ZnSnAs2 in P3m1 was studied in PET-MAD-S 1.6 (machine-learned potential) (remark: without LO-TO splitting), where its highest Γ-point phonon frequency equals 239 cm⁻¹. TiVO4 in I-4m2 was studied in PET-OMat-S (machine-learned potential) (remark: without LO-TO splitting), where its highest Γ-point phonon frequency equals 597 cm⁻¹. HfTa2Ge6 in C222 was studied in SevenNet-l3i5 (machine-learned potential) (remark: without LO-TO splitting), where its highest Γ-point phonon frequency equals 253 cm⁻¹. Within PBEsol, SrLaPd4As4 in C2/m (remark: without LO-TO splitting) is found to have a highest Γ-point phonon frequency of 229 cm⁻¹. Within MACE-MPA-0 (machine-learned potential), TaNbP2 in Pmm2 (remark: without LO-TO splitting) is found to have a highest Γ-point phonon frequency of 307 cm⁻¹. Within MACE-MPA-0 (machine-learned potential), Pt2NiCuAl5 in P3m1 (remark: without LO-TO splitting) is found to have a highest Γ-point phonon frequency of 293 cm⁻¹. Within PET-OMat-S (machine-learned potential), MnFe2Co in P3m1 (remark: without LO-TO splitting) is found to have a highest Γ-point phonon frequency of 274 cm⁻¹. LiZrSiP in P4/nmm was studied in PET-OMat-S (machine-learned potential) (remark: without LO-TO splitting), where its highest Γ-point phonon frequency equals 498 cm⁻¹. TiVSi4 in F222 was studied in PET-OMat-S (machine-learned potential) (remark: without LO-TO splitting), where its highest Γ-point phonon frequency equals 455 cm⁻¹. Within SevenNet-l3i5 (machine-learned potential), Mg4ZnO5 in I4/m (remark: without LO-TO splitting) is found to have a highest Γ-point phonon frequency of 489 cm⁻¹. ZnSnBr6 in R3 was studied in PBE+D3 (remark: without LO-TO splitting), where its highest Γ-point phonon frequency equals 215 cm⁻¹. Within MACE-MPA-0 (machine-learned potential), VNbO4 in P-42_1m (remark: without LO-TO splitting) is found to have a highest Γ-point phonon frequency of 780 cm⁻¹. Bi2PCl2I in Pmn2_1 was studied in LDA (remark: without LO-TO splitting), where its highest Γ-point phonon frequency equals 316 cm⁻¹. W2Ag in Fmmm was studied in MACE-MPA-0 (machine-learned potential) (remark: without LO-TO splitting), where its highest Γ-point phonon frequency equals 115 cm⁻¹. Cs2SnBr2I4 in Imm2 was studied in PET-OMat-S (machine-learned potential) (remark: without LO-TO splitting), where its highest Γ-point phonon frequency equals 175 cm⁻¹. Within PET-MAD-S 1.6 (machine-learned potential), HfZr2Ti2N5 in I4/mmm (remark: without LO-TO splitting) is found to have a highest Γ-point phonon frequency of 592 cm⁻¹.